Crystal  System  Method  Remark  Energy barrier relative to the adsorbed reactants [eV]  TS energy relative to isolated reactants [eV]  Activation barrier for the reverse reaction, starting from the adsorbed products [eV]
α-cristobalite SiO2(101) surface with 4.9 single silanol groups/nm²  reaction O-SiH3* + tBuOH → O-SiH2(OtBu)* + H2 (co-reactant's ligand exchange; following O-H* + SiH3(NiPr2) → O-SiH3* + HNiPr2; the grafted Si is bonded to one O of the surface), periodic cell with a 1.63 nm² cross section  HSE06-D3(BJ)//r2SCAN+rVV10 with a CCSD(T) cluster correction  r2SCAN+rVV10 missed its lab check on barriers; a higher saddle may lie on the way  1.87  0.92  2.33